Calculations on Sc3Pt2CuIn3 [P-62m] with DFT-r2SCAN yield a mean net atomic charge of Sc from Bader analysis of 1.61 e, a mean net atomic charge of Pt from Bader analysis of -1.86 e, a mean net atomic charge of Cu from Bader analysis of -0.75 e and a mean net atomic charge of In from Bader analysis of -0.12 e.